Simulation summary

Cd2As2O7 (space group P-1) was studied in MACE-MPA-0 (machine-learned potential), where its Voigt–Reuss–Hill shear modulus equals 30.59 GPa, its Young's modulus (Voigt–Reuss–Hill average) equals 82.02 GPa, its ν$_H$ equals 0.341, its longitudinal acoustic velocity (polycrystalline average) equals 5.000 km/s, its isotropic aggregate V$_S$ equals 2.458 km/s and its Debye temperature from elastic constants equals 336.9 K.

Within PET-OMat-S (machine-learned potential), cubic Cr$_3$Pd (space group #223) is found to have a Voigt–Reuss–Hill shear modulus of 51.99 GPa, a Young's modulus (Voigt–Reuss–Hill average) of 134.7 GPa, a C11 of 248.8 GPa, a C12 of 40.53 GPa, a C44 of 31.35 GPa and a ν$_H$ of 0.296.

monoclinic Ti$_2$Fe$_3$Co$_2$ (space group #8) was studied in MACE-MPA-0 (machine-learned potential), where its Voigt–Reuss–Hill shear modulus equals 59.67 GPa, its Young's modulus (Voigt–Reuss–Hill average) equals 161.2 GPa, its ν$_H$ equals 0.351, its longitudinal acoustic velocity (polycrystalline average) equals 6.038 km/s, its isotropic aggregate V$_S$ equals 2.892 km/s and its Debye temperature from elastic constants equals 415.3 K.

rhombohedral In$_7$P$_5$Sb$_2$ (space group #160) was studied in SevenNet-0 (machine-learned potential), where its Voigt–Reuss–Hill shear modulus equals 15.63 GPa, its Young's modulus (Voigt–Reuss–Hill average) equals 41.88 GPa, its C11 equals 67.90 GPa, its C12 equals 31.29 GPa, its C13 equals 30.04 GPa and its C33 equals 74.16 GPa.

trigonal SrAg$_2$Te$_2$ (space group #164) was studied in HISS (remark: doubtful: the cell is unstable against strain in DFT), where its Voigt–Reuss–Hill shear modulus equals 11.56 GPa, its Young's modulus (Voigt–Reuss–Hill average) equals 31.76 GPa, its C11 equals 69.47 GPa, its C12 equals 29.90 GPa, its C13 equals 28.32 GPa and its C33 equals 67.08 GPa.

Within r2SCAN, tetragonal CuAl$_3$P$_2$S$_2$ (space group #115) (cell parameters taken from CuAl$_3$P$_2$Se$_2$) is found to have a Voigt–Reuss–Hill shear modulus of 41.93 GPa, a Young's modulus (Voigt–Reuss–Hill average) of 102.3 GPa, a C11 of 131.8 GPa, a C12 of 15.77 GPa and a C13 of 39.43 GPa.

Within PBEsol, BaHfNb2O8 (space group P-3m1) is found to have a Voigt–Reuss–Hill shear modulus of 22.71 GPa, a Young's modulus (Voigt–Reuss–Hill average) of 61.19 GPa, a C11 of 117.0 GPa, a C12 of 71.34 GPa and a C13 of 35.27 GPa.

tetragonal EuAgTeF (space group #129) was studied in PBEsol, where its Voigt–Reuss–Hill shear modulus equals 23.73 GPa, its Young's modulus (Voigt–Reuss–Hill average) equals 62.44 GPa, its C11 equals 94.90 GPa, its C12 equals 39.43 GPa, its C13 equals 45.38 GPa and its C33 equals 64.75 GPa.

cubic MgHfPd$_2$ (space group #225) was studied in SevenNet-0 (machine-learned potential), where its Voigt–Reuss–Hill shear modulus equals 14.59 GPa, its Young's modulus (Voigt–Reuss–Hill average) equals 42.12 GPa, its C11 equals 129.6 GPa, its C12 equals 121.8 GPa, its C44 equals 32.25 GPa and its ν$_H$ equals 0.444.

orthorhombic FeMnNi$_3$ (space group #44) was studied in PET-OMat-S (machine-learned potential), where its Voigt–Reuss–Hill shear modulus equals 65.37 GPa, its Young's modulus (Voigt–Reuss–Hill average) equals 170.1 GPa, its ν$_H$ equals 0.301, its longitudinal acoustic velocity (polycrystalline average) equals 5.256 km/s, its isotropic aggregate V$_S$ equals 2.803 km/s and its Debye temperature from elastic constants equals 413.6 K.

monoclinic Cu$_4$In$_3$Bi (space group #12) was studied in PET-MAD-S 1.6 (machine-learned potential), where its Voigt–Reuss–Hill shear modulus equals 18.50 GPa, its Young's modulus (Voigt–Reuss–Hill average) equals 51.38 GPa, its highest Γ-point phonon frequency of the simulation cell equals 225.5 cm^-1, its relative energy vs. Pmm2 ordering equals 6.761 meV atom⁻¹, its ν$_H$ equals 0.389 and its longitudinal acoustic velocity (polycrystalline average) equals 3.413 km/s.

Within PET-OMat-S (machine-learned potential), Al3Mo2Cu (space group P4/mmm) is found to have a Voigt–Reuss–Hill shear modulus of 50.81 GPa, a Young's modulus (Voigt–Reuss–Hill average) of 135.2 GPa, a C11 of 166.9 GPa, a C12 of 119.9 GPa, a C13 of 99.41 GPa and a C33 of 235.0 GPa.

Within PET-OMat-S (machine-learned potential), orthorhombic Al$_4$B$_3$P$_7$ (space group #44) is found to have a Voigt–Reuss–Hill shear modulus of 68.18 GPa, a Young's modulus (Voigt–Reuss–Hill average) of 168.3 GPa, a ν$_H$ of 0.234, a theoretical Vickers hardness (H$_v$, empirical model) of 10.30 GPa, a longitudinal acoustic velocity (polycrystalline average) of 8.775 km/s and an isotropic aggregate V$_S$ of 5.167 km/s.

Within PET-OMat-S (machine-learned potential), rhombohedral Zn$_5$Hg$_2$Se$_7$ (space group #160) is found to have a Voigt–Reuss–Hill shear modulus of 21.98 GPa, a Young's modulus (Voigt–Reuss–Hill average) of 57.54 GPa, a C11 of 81.93 GPa, a C12 of 33.62 GPa, a C13 of 31.24 GPa and a C33 of 95.87 GPa.

Within rev-vdW-DF2, monoclinic SOI$_2$ (space group #11) is found to have a Voigt–Reuss–Hill shear modulus of 8.36 GPa, a Young's modulus (Voigt–Reuss–Hill average) of 19.94 GPa and a ν$_H$ of 0.192.

Within PET-OMat-S (machine-learned potential), trigonal Nb$_5$MoC$_3$N$_3$ (space group #156) is found to have a Voigt–Reuss–Hill shear modulus of 169.3 GPa, a Young's modulus (Voigt–Reuss–Hill average) of 426.8 GPa, a C11 of 517.6 GPa, a C12 of 177.1 GPa, a C13 of 154.2 GPa and a C33 of 675.5 GPa.

Within MACE-MPA-0 (machine-learned potential), MnPt2 (space group Pnma) is found to have a Voigt–Reuss–Hill shear modulus of 74.52 GPa, a Young's modulus (Voigt–Reuss–Hill average) of 198.8 GPa, a ν$_H$ of 0.334, a longitudinal acoustic velocity (polycrystalline average) of 4.294 km/s, an isotropic aggregate V$_S$ of 2.146 km/s and a Debye temperature from elastic constants of 289.2 K.

L12 Cu$_3$Ag was studied in PET-OMat-S (machine-learned potential), where its Voigt–Reuss–Hill shear modulus equals 38.22 GPa, its Young's modulus (Voigt–Reuss–Hill average) equals 104.0 GPa, its C11 equals 150.5 GPa, its C12 equals 110.0 GPa, its C44 equals 58.35 GPa and its ν$_H$ equals 0.360.

tetragonal Y$_2$P (space group #129) was studied in PET-MAD-S 1.6 (machine-learned potential), where its Voigt–Reuss–Hill shear modulus equals 48.50 GPa, its Young's modulus (Voigt–Reuss–Hill average) equals 118.2 GPa, its C11 equals 115.4 GPa, its C12 equals 47.55 GPa, its C13 equals 35.61 GPa and its C33 equals 165.1 GPa.

Within PET-OMat-S (machine-learned potential), EuCu4Sn2 (space group I4/mcm) is found to have a Voigt–Reuss–Hill shear modulus of 26.15 GPa, a Young's modulus (Voigt–Reuss–Hill average) of 70.68 GPa, a C11 of 125.1 GPa, a C12 of 56.43 GPa, a C13 of 43.25 GPa and a C33 of 182.7 GPa.

triclinic TaVSe$_5$ (space group #2) was studied in PET-OMAD-S (machine-learned potential), where its Voigt–Reuss–Hill shear modulus equals 37.04 GPa, its Young's modulus (Voigt–Reuss–Hill average) equals 91.49 GPa, its ν$_H$ equals 0.235, its longitudinal acoustic velocity (polycrystalline average) equals 3.868 km/s, its isotropic aggregate V$_S$ equals 2.277 km/s and its Debye temperature from elastic constants equals 273.1 K.

Within MACE-MPA-0 (machine-learned potential), LaHgSbS (space group R-3m) is found to have a Voigt–Reuss–Hill shear modulus of 12.10 GPa, a Young's modulus (Voigt–Reuss–Hill average) of 33.65 GPa, a C11 of 78.50 GPa, a C12 of 55.19 GPa, a C13 of 31.31 GPa and a C33 of 73.59 GPa.

Within PET-OMat-S (machine-learned potential), rhombohedral RuCoSi$_4$ (space group #166) is found to have a Voigt–Reuss–Hill shear modulus of 47.14 GPa, a Young's modulus (Voigt–Reuss–Hill average) of 128.2 GPa, a C11 of 198.8 GPa, a C12 of 111.8 GPa, a C13 of 130.4 GPa and a C33 of 244.3 GPa.

Within HSE06, K2AgAuTe2 (space group P-6m2) is found to have a Voigt–Reuss–Hill shear modulus of 15.21 GPa, a Young's modulus (Voigt–Reuss–Hill average) of 38.46 GPa, a C11 of 79.05 GPa, a C12 of 37.39 GPa, a C13 of 9.07 GPa and a C33 of 25.95 GPa.